Task: estimate the HSE06 result for Pb4MnSe2Te3 [I4mm] (+2.4% biaxial strain in the (001) plane) (remark: not the ground state).
Answer: largest spin moment on one atom 4.665 μB, energy relative to the unstrained cell 11.89 meV/atom and mean in-plane stress, positive in tension 2.383 GPa

Task: estimate the optB86b-vdW result for Mn2SnAl [P4/mmm].
Answer: formation energy 0.09 eV/atom